Simulation summary

Task: estimate the r²SCANh result for tetragonal Fe2 Ru1 Te1 V2 [#139].
Answer: average volume per atom 17.9 Å^3/atom

Task: estimate the r²SCAN result for orthorhombic B5 C1 Mn6 [#38].
Answer: bulk elastic modulus 243 GPa

Task: estimate the r²SCAN+U, at the ground state's structure result for orthorhombic Hf1 O5 Y2 [#63].
Answer: Ce(III) 5d level depth below E$_C$ (est.) 0.05 eV

Task: estimate the r²SCAN result for rhombohedral Ce1 Gd1 Sb2 [#166].
Answer: average volume per atom 32.4 Å^3/atom